Computed values

V₂NbN [C2/m] / PBEsol / ν_VRH 0.305 / longitudinal sound velocity vl (polycrystalline) 7.289 km/s / transverse sound velocity vt of the polycrystalline aggregate 3.859 km/s / Debye temperature from elastic constants 558.5 K
GeSb2Te4 [R3m], +2% biaxial strain in the (0001) plane / rVV10 / average volume per atom 34 A^3/atom
IrRuTiMg [F4̄3m] / LDA / density of states within about 0.2 eV of the Fermi energy 0.708 states/eV per atom / Fermi-surface average of vF 4.407 10⁵ m/s
ordered Sr₀.₅Ca₀.₅I₂ [Cmmm] / PBEsol / one-third of the trace of the high-frequency dielectric tensor 3.659 / n_avg (long-wavelength limit, mean over directions) 1.913
LiBa2AgSb2 [P-6m2] / PBEsol / elastic stiffness constant C13 23.08 GPa / elastic stiffness constant C33 50.25 GPa / elastic stiffness constant C44 27.45 GPa / ν_VRH 0.218 / longitudinal sound velocity vl (polycrystalline) 3.645 km/s / transverse sound velocity vt of the polycrystalline aggregate 2.187 km/s
YLa₃S₆ [P3m1], ε_biax = -0.5% in the (112̄0) plane / PBEsol / lowest zone-center optical phonon frequency (negative if imaginary) 59.06 cm⁻¹ / one-third of the trace of the high-frequency dielectric tensor 7.445 / n_avg (long-wavelength limit, mean over directions) 2.728
V₂NbSiC₄ [P3m1] / r2SCAN / lowest zone-center optical phonon frequency (negative if imaginary) 90.79 cm⁻¹
MoWTaTi [Pm] / TM / density of states within about 0.2 eV of the Fermi energy 1.014 states/eV per atom / Fermi-surface average of vF 3.914 10⁵ m/s
CuCo₂MnN [P4/mmm] / r2SCAN (remark: without LO-TO splitting) / highest-frequency Γ mode without LO–TO splitting 709 cm⁻¹
NiB₂ [P6₃/mmc] / rVV10 / density of states within about 0.2 eV of the Fermi energy 0.469 states/eV per atom
HgCdSr₄As₄ [Cm], (001) biaxial strain, ε∥ = +1%, ε⊥ = 0 / HSE06 / lowest zone-center optical phonon frequency (negative if imaginary) 45.92 cm⁻¹
Al₃NiW₂ [R3̄m] / r2SCAN / mass density 10.32 g/cm3 / average distance from each atom to its closest neighbor 2.503 Å / cell length a 4.990 Å / lattice parameter c 11.36 Å / mean distance d_avg of the 16 nearest atoms from the W site 2.889 Å
ordered Ta₂.₅Nb₁.₅Pt [Amm2] / PET-MAD-S 1.6 (machine-learned potential) / transverse sound velocity vt of the polycrystalline aggregate 1.923 km/s / Debye temperature from elastic constants 248.2 K
antiperovskite Ca3SnO [Pm-3m], -4.5% uniaxial strain along [111], other dimensions held / r²SCAN0 / calculated min. direct gap 1.146 eV / strain energy 22.93 meV atom⁻¹ / uniaxial stress σ (positive in tension) -7.281 GPa
AgPd₂Mg [Fm3̄m] / r2SCAN / density of states within about 0.2 eV of the Fermi energy 0.195 states/eV per atom / Fermi-surface average of vF 9.904 10⁵ m/s / direction-averaged ωp 5.912 eV / orientation-averaged ρλ product 16.17 10⁻¹⁶ Ω m²
LaAuMn2 [R3m] / PBEsol (remark: not the ground state) / total magnetic moment per atom 1.6 Bohr magnetons per atom
NbHf₂Te₂ [I4/mmm] / vdW-DF2 / lowest zone-center optical phonon frequency (negative if imaginary) 41.44 cm⁻¹
HgCd₃Mg₂Se₆ [P3m1] / PET-OMat-S (machine-learned potential) / K0 44 GPa
Al₄PtPd [P4/mmm] / r2SCAN (remark: doubtful) / density of states within about 0.4 eV of the Fermi energy 0.319 states/eV per atom
zinc-blende BeSe / evGW0@r²SCAN / calculated min. direct gap 6.118 eV [expt.: smallest direct gap 5.5 eV (zincblende, direct gap at zone centre)]
BVO₄ [I4₁/amd] / PBEsol / elastic stiffness constant C13 171.0 GPa / elastic stiffness constant C33 662.1 GPa / elastic stiffness constant C44 183.3 GPa / ν_VRH 0.236 / longitudinal sound velocity vl (polycrystalline) 10.73 km/s / transverse sound velocity vt of the polycrystalline aggregate 6.306 km/s
Cd₂KRbAs₂ [P3̄m1] / r2SCAN / average volume per atom 31 A^3/atom
TaLi₃Se₄ [P4̄3m] / DD-RSH-CAM / calculated min. direct gap 5.004 eV
B₃GaP₄ [P3m1] / LDA / average volume per atom 13 A^3/atom
AlN [F-43m], -1% uniaxial strain along [111] / MEAM (force field) / strain energy 0.840 meV atom⁻¹ / uniaxial stress σ (positive in tension) -2.573 GPa
CoCuCrS4 [P222] / HSE06 (remark: doubtful) / calculated energy band gap 0.3 eV
In₇P₆Sb [R3m], +1.5% shear, axes [11̄00] and [112̄0] / PBEsol (remark: without LO-TO splitting) / highest-frequency Γ mode without LO–TO splitting 322 cm⁻¹
Hf4ZnCu [P4/mmm] / PBEsol / basal-plane ρλ 11.78 10⁻¹⁶ Ω m² / c-axis resistivity–mean free path product 21.44 10⁻¹⁶ Ω m² / ν_VRH 0.310 / longitudinal sound velocity vl (polycrystalline) 3.941 km/s / transverse sound velocity vt of the polycrystalline aggregate 2.067 km/s / Debye temperature from elastic constants 260.0 K
NiZr₃O [Cmcm] / LDA / density of states within about 0.2 eV of the Fermi energy 0.690 states/eV per atom
In₂IClBr₄ [P1] / optB88-vdW (remark: doubtful: it includes the strain energy of another functional's geometry) / enthalpy of formation -1.1 eV per atom
MnCuGa [P63/mmc] / vdW-DF (remark: doubtful: it includes the strain energy of another functional's geometry) / enthalpy of formation 0.1 eV per atom
HfNb₂TaC₄ [P3m1] / HSE06 / calculated energy band gap 0.0 eV